First-principles data

W10O29 (P2/m)
functional: MS2
m_spin(W): 0.00 Bohr magnetons

W18O49 (P2/m)
functional: r²SCAN+D4
m_spin(W): 0.00 Bohr magnetons

orthorhombic tungsten(IV) telluride
functional: RPBE
remark: it relaxed far from the starting structure
m_spin(W): 0.00 Bohr magnetons

tungsten(IV) chloride (C2/m)
functional: DFT (PBEsol)
m_spin(W): 0.00 Bohr magnetons

monoclinic tungsten(IV) oxide
functional: r²SCAN+U
m_spin(W): 0.70 Bohr magnetons